{"compound": "MoCa2O4F", "space_group": "C2/m, #12", "method": "HSE06 hybrid DFT", "sizes of the largest moments within atomic spheres (Mo) [μB]": 0.48}
{"compound": "Y7C3OI6", "space_group": "Pmma", "method": "r²SCAN+rVV10", "electrons per atom (filled shells, I 5p)": 5.3, "band centre from the Fermi level (filled shells, I 5p) [eV]": -4.15}
{"compound": "YFe4As12 (yttrium iron arsenide)", "space_group": "Im-3, #204", "method": "r2SCAN meta-GGA", "net moment [μB per atom]": 0.06}
{"compound": "AuSn2Sb (gold tin antimonide)", "space_group": "R3m, #160", "method": "r²SCAN+rVV10", "volume [Å³ per atom]": 31.6}
{"compound": "Ba3WN4 (barium tungsten nitride)", "space_group": "Pmn2_1, #31", "method": "r2SCAN meta-GGA", "distance to the next valence band [eV]": 0.22}
{"compound": "BaNi(PO4)2", "space_group": "C2/m", "method": "r²SCAN+U shifted to the HSE06 gap", "refractive index at long wavelengths": 2.12, "electronic permittivity": 4.48, "refractive index at 589 nm": 2.36, "birefringence at long wavelengths": 0.166, "birefringence at 589 nm": 0.323, "onset of direct absorption at 1 per μm [eV]": 2.58}
{"compound": "Al3Cm3Si3O12N2", "space_group": "C2, #5", "method": "r2SCAN meta-GGA", "mean electron mass [electron masses]": 14.00}
{"compound": "Zr2Rh4Ir2B", "space_group": "I4/mmm", "method": "r2SCAN meta-GGA", "volume [Å³ per atom]": 14.4}